| Crystal | Case | Method | Remark | Increase in I<sub>IR</sub> per cell, reported as one line of the same peak amplitude [km/mol] |
|---|---|---|---|---|
| α-cristobalite SiO2(101) with 4.9 single silanols per nm² | gain peak (mostly the Si-O stretch of OH bonded to Si) in the infrared difference spectrum (after less before, reacting groups only, field normal to the surface, 20 cm-1 line width) of the step Mg-O-H* + Hf(NMe2)4 → Mg-O-Hf(NMe2)3* + HNMe2 (earlier: MgCp2 binds at O-H and loses Cp as CpH, then H2O replaces the grafted group's Cp with OH, releasing CpH), 1.6 nm² cell | r2SCAN+rVV10 | not checked against measurements; other bonds also changed, which the equation doesn't show; the product may have lower forms | 53 |